ordered SiTe0.5Se1.5 (Cm, monoclinic) by r2SCAN+rVV10 => silicon 3p occupation number per atom 2.3, tellurium 5s occupation number per atom 1.8, centre of gravity of the occupied Te 5s states with respect to the top of the valence band -10.31 eV, tellurium 5p occupation number per atom 4.2, centre of gravity of the occupied Te 5p states with respect to the top of the valence band -1.95 eV, selenium 4p occupation number per atom 4.4
Gd(BF4)3 (P63/m, hexagonal) by DFT (r2SCAN) => Js 0.42 T
Ba2HfSnO6 (Fm-3m) by hybrid DFT (HSE06) => calculated Eg^dir 5.83 eV, calculated band-gap energy (incl. SOC) 5.83 eV, calculated smallest same-k valence-to-conduction gap with SOC 5.83 eV
Ca4Pd2AgAu (R-3m) by DFT (r2SCAN) => free-carrier plasma frequency 5.40 eV, RMS Fermi velocity 7.08 ×10⁵ m/s, interconnect figure of merit ρλ 13.7 ×10⁻¹⁶ Ω m², ħω_p,min 5.38 eV, ħω_p (max) 5.46 eV, product of resistivity and electron mean free path along the most favourable axis 13.7 ×10⁻¹⁶ Ω m²
Y2Pt3CuSi4 (P-4m2, tetragonal) by DFT (r2SCAN) => bulk modulus 157 GPa
MgVF5 (C2/c, monoclinic) by r2SCAN+U (remark: elastically unstable) => elastic constant C46 32.8 GPa
Hf2ZrTaN (P4/mmm, tetragonal) by DFT (r2SCAN) => free-carrier plasma frequency 4.54 eV, RMS Fermi velocity 5.12 ×10⁵ m/s, interconnect figure of merit ρλ 12.4 ×10⁻¹⁶ Ω m², ħω_p,min 4.43 eV, ħω_p (max) 4.59 eV, product of resistivity and electron mean free path along the most favourable axis 12.2 ×10⁻¹⁶ Ω m²
C12H10B2N2O2 (P21/c, monoclinic) by r2SCAN+rVV10 => bulk modulus 15 GPa